Computed values

We ran LDA on CrB-type ScGa(100) surface (film thickness 7.9 Å) and found that its density of states within about 0.2 eV of the Fermi energy is 1.104 states/eV per atom.
We ran r2SCAN+SOC on Hf4AuZnN2(11-20) surface [P-6m2, no. 187] (film thickness 4.8 Å) and found that its density of states within about 0.2 eV of the Fermi energy is 0.621 states/eV per atom.
We ran MS0 on ordered InP0.5Sb0.5 [P2_1/m, no. 11] and found that its density of states within about 0.2 eV of the Fermi energy is 0.379 states/eV per atom.
When Ti4FeRh(101) surface [P4/mmm, no. 123] (film thickness 5.7 Å) is calculated with r2SCAN+rVV10, the density of states within about 0.2 eV of the Fermi energy is 0.949 states/eV per atom.
We ran HSE06 on MgCu5(100) surface [C2/m, no. 12] (film thickness 11.6 Å) and found that its density of states within about 0.2 eV of the Fermi energy is 0.285 states/eV per atom.
We ran HSE06 on TaRhNiCu(100) surface [I-4m2, no. 119] (film thickness 5.7 Å) and found that its density of states within about 0.2 eV of the Fermi energy is 0.647 states/eV per atom.
When LaPt2Ga(11-20) surface [P6_3/mmc, no. 194] (film thickness 10.9 Å) is calculated with BEEF-vdW, the density of states within about 0.2 eV of the Fermi energy is 0.494 states/eV per atom.
We ran PBEsol on the (100) surface of BaAl2Ge2 [I4/mmm] (6.4 Å film) (remark: doubtful) and found that its density of states within about 0.2 eV of the Fermi energy is 0.415 states/eV per atom.